DFT results

amorphous SiO2 with 4.1 Si-CH3 groups/nm², O atom (in O4Ru; bonded to Ru; one of 2 alike) of reacted RuO4 (turned into CH3O4Ru (with CH3 from the slab, on Si)), coverage 0.69 per nm² by r²SCAN ΔSCF on r²SCAN+rVV10 geometries (remark: its lab check passed, but had no case like this; one small patch, and a learned potential made the glass; other products may be lower) => initial-state part of the O 1s shift (relative to the substrate's own line) 1.31 eV